DFT results

compound	space group	system	functional	remark	result	expt.
GeTe	#62	-	DFT-HSE06	-	calculated energy gap 0.49 eV	GeTe (R3m): optical gap = 0.5 eV
TiCu8	I4/mmm	(110) surface, 10.9 Å film	r2SCAN+D3(BJ)-ATM	-	DOS within ~0.2 eV of E_F 0.694 states/eV per atom	-
Bi2GaIn6	-	film with its surfaces parallel to the (001) planes, about 8 Å thick (on the ordered crystal's own axes)	DFT-r2SCAN	-	work function Φ 3.69 eV	-
Nb2CaSrO6	#121	-	DFT-PBEsol	-	ΔE_f -2.89 eV/atom	-
Ga3Pt2La2Ge3	#5	-	SevenNet-l3i5 (machine-learned potential)	-	bulk modulus K 94 GPa	-
Sn2Zn13Pt20Mg5	#1	far pair	r2SCAN+D3(BJ)-ATM	doubtful	E_int of the pair (< 0 for attraction) 0.230 eV	-
IrB3	P-6m2	-	DFT (LDA)	-	DOS within ~0.2 eV of E_F 0.397 states/eV per atom; ⟨v_F⟩ 5.811 10⁵ m/s	-
NiPS	P21/c	(100) surface, 11.0 Å film	r2SCAN+rVV10	-	surface energy σ 0.55 J m⁻²	-
AlCrZnS4	#74	-	PBEsol+DMFT	-	highest long-lived on-site d-electron moment in the paramagnetic (PM) phase 3.135 μB; largest instantaneous d-shell moment m_inst 3.334 μB	-
BiCdSb	#156	(11-20) surface, 8.5 Å film	DFT-HSE06	-	calculated energy gap 0.00 eV	-
Au3CuIn2	P4mm	Pb substituting for In (next to 6 Au and 4 Cu), 1 in 8	r2SCAN+SOC	doubtful: it includes the strain energy of another functional's geometry	substitution energy E_sub 0.88 eV	-
V2TaN	#12	(010) surface, 6.5 Å film	DFT-PBEsol	-	DOS within ~0.2 eV of E_F 0.881 states/eV per atom	-
Tl2AgPdCl6	#225	-	HISS	-	DOS within ~0.4 eV of E_F 0.233 states/eV per atom	-
Co3Cr	#139	-	DFT-r2SCAN	-	calculated energy gap 0.00 eV	-
Mo2W3Ta	#123	-	optB88-vdW	-	DOS within ~0.4 eV of E_F 0.475 states/eV per atom	-
Pb3InPd2	#42	-	DFT-PBEsol	-	ΔE_f -0.26 eV/atom	-
SnIn2Br2I2	#12	(110) surface, 12.4 Å film	DFT-HSE06	-	nearest-neighbor distance averaged over all atoms 3.036 Å; film thickness (nucleus to nucleus) 11.76 Å; minimum atomic pair distance r_min 2.668 Å	-
AlGa7N6P2	#8	Si-for-P substitution (next to 1 Al and 3 Ga), 1 in 4	DFT-HSE06	doubtful	substitution energy E_sub 2.27 eV	-
Cu2Ga2Se3Te	C2	Pb substituting for Ga, 1 in 8	HLE16	-	calculated largest energy gap near the Fermi level 0.690 eV; calculated energy gap between occupied and unoccupied states 0.000 eV	-
Sn2NiLa6	#225	Zn-for-Ni substitution, 1 in 4	DFT-r2SCAN	-	DOS within ~0.4 eV of E_F 1.002 states/eV per atom	-
Nb7BaO9	#123	Zr-for-Nb substitution (site 3 of 3), 1 in 14	DFT-PBEsol	-	DOS within ~0.4 eV of E_F 0.271 states/eV per atom	-
InSc2S4	#141	neutral vacancy on the S sublattice, 28-atom cell	DFT-r2SCAN	-	DOS within ~0.4 eV of E_F 0.296 states/eV per atom	-
Pt4RhTa5	#123	(101) surface, 11.1 Å film	DFT-PBEsol	-	work function Φ 4.65 eV	-
GaZnAu2Sr	#119	(100) surface, 10.7 Å film	DFT-PBEsol	-	surface energy σ 0.96 J m⁻²	-
VNbTi2O8	#44	-	CHGNet 0.3.0 (machine-learned potential)	-	V/N 11.2 Å^3/atom	-
Pd9AuIn2	P4/mmm	neutral In vacancy, 24-atom cell	DFT-PBEsol	-	DOS within ~0.4 eV of E_F 0.943 states/eV per atom	-
Cd5PbS6	#6	P-for-S substitution (site 1 of 6), 1 in 12	DFT-r2SCAN	-	highest spin magnetic moment among all atomic sites 0.141 μB	-
BiSnInAu3	#146	neutral Bi self-interstitial, 24-atom cell, from the pure elements	r2SCAN+D3(BJ)-ATM	doubtful: the cells may differ in a second way, such as a distortion that only some of them made, so their differences needn't come from the stated change	E_f 0.51 eV	-
TlTe	#15	In-for-Tl substitution, 1 in 16	rev-vdW-DF2	doubtful: it includes the strain energy of another functional's geometry	substitution energy E_sub 0.17 eV	-
CuPd2Fe	-	film with its surfaces parallel to the (100) planes, about 8 Å thick ({110} on the underlying tetragonal axes)	DFT-HSE06	doubtful: the cells may be in different spin or electronic states, so their differences needn't come from the stated change	DOS within ~0.2 eV of E_F 0.207 states/eV per atom; spin polarization near the Fermi level 3.40 %; highest spin magnetic moment among all atomic sites 3.643 μB	-
Ag3Pd	#194	(0001) surface, 11.6 Å film	DFT-r2SCAN	-	nearest-neighbor distance averaged over all atoms 2.826 Å; film thickness (nucleus to nucleus) 9.367 Å; minimum atomic pair distance r_min 2.795 Å	-
FeNbGe2	P4/nmm	(100) surface, 7.2 Å film	DFT-PBEsol	-	nearest-neighbor distance averaged over all atoms 2.484 Å; film thickness (nucleus to nucleus) 5.667 Å; minimum atomic pair distance r_min 2.363 Å	-